DFT results

crystal & space group & system & method & result \\
\hline
Sr2IrGa7 & P-4m2 & - & r2SCAN & size of the Ir NMR quadrupolar coupling C$_{Q}$ 312 MHz; maximum iridium nuclear quadrupole resonance (NQR) frequency 156 MHz \\
OsSm$_{3}$O$_{7}$ & No. 63 & Os-189 Moessbauer spectrometry & r2SCAN & Os Mössbauer quadrupole coupling constant e²qQ 10.14 mm/s; principal component of the electric field gradient at the osmium site 14.2 ×10²¹ V/m²; asymmetry parameter of the electric field gradient at Os 0.49 \\